Simulation summary

B2 InY, Hf replacing Y, 1 in every 16 substituted | HSEsol | DOS near EF (about ±0.4 eV) 0.479 states/eV per atom
BaIrGa2 [P63/mmc], (10-10) surface, 11.1 Å film | DFT-HSE06 | DOS near EF (about ±0.2 eV) 0.568 states/eV per atom
Ru-Ni-Cu-Al compound RuNiCuAl2 [I4mm, no. 107], (1 0 0) surface plane, 7.4 Å thick | DFT-PBEsol | work function Φ 4.17 eV
Rh4Cu5 [I4/mmm], Ni substituting for Cu (next to 4 Cu and 8 Rh), 1 in 15 | DFT-PBEsol | DOS near EF (about ±0.4 eV) 1.142 states/eV per atom
SrRuP2O8 [C2/m] | optPBE-vdW | largest local spin magnetic moment μ_spin 1.398 Bohr magnetons
vanadium carbide V3C [Pnma, no. 62], (0 1 0) surface plane, 9.8 Å thick | DFT-PBEsol | work function Φ 4.02 eV
barium platinum indium oxide Ba2PtInO6 [Fm-3m, no. 225], C replacing O, 1 in every 24 substituted | DFT-r2SCAN | a-axis lattice constant 8.260 Å | mean distance between the dopant and its 2 nearest neighbours 2.043 Å | relative change in mean atomic volume 0.776 %
ordered Sc2As0.5Sb0.5Bi [P2/m, no. 10], P replacing Bi (site 1 of 2), 1 in every 8 substituted | r2SCAN+D3(BJ)-ATM | DOS near EF (about ±0.4 eV) 0.188 states/eV per atom
strontium palladium gold arsenide SrPdAuAs2 [P4/nmm, no. 129], (1 0 0) surface plane, 4.5 Å thick | PET-MAD-S 1.6 (machine-learned potential) | surface energy 0.66 J/m^2
ordered BaLaZr1.5Ti0.5N5 [I4mm, no. 107] | PET-MAD-S 1.6 (machine-learned potential) | transverse elastic wave velocity in the polycrystal 3.077 km s⁻¹ | Debye temperature (elastic) 409.3 K
Hf-Zr-Cu compound HfZr2Cu [P4/mmm, no. 123], (1 1 0) surface plane, 11.1 Å thick | MACE-MPA-0 (machine-learned potential) | surface energy 1.58 J/m^2
ordered Ba0.5Sr0.25Ca0.25S [P2/m, no. 10], P replacing S (next to 3 Ba, 1 Ca and 2 Sr), 1 in every 16 substituted | DFT-r2SCAN | net spin magnetization integrated over the cell 1 Bohr magnetons | largest local spin magnetic moment μ_spin 0.638 Bohr magnetons
Ag2S3 [Fdd2], (100) surface, 12.0 Å film | r2SCAN+D4 | surface energy 0.59 J/m^2
ordered RhGe0.75Si0.25 [Pm, no. 6], Pb replacing Ge (site 3 of 3), 1 in every 12 substituted | N12 | DOS near EF (about ±0.4 eV) 0.456 states/eV per atom
Hf2ZrTi2S10 [C2/m], sheet, 1 layer | r2SCAN+D3(BJ) | average nearest-neighbor distance ⟨dNN⟩ 2.469 Å | geometric thickness (center to center of the outermost atoms) 2.918 Å | a-axis lattice constant 3.561 Å | b lattice parameter 30.77 Å
Ti6InBi [Pm-3], neutral Bi vacancy, 32-atom cell, from the pure elements | PET-OMat-S (machine-learned potential) | formation energy 2.88 eV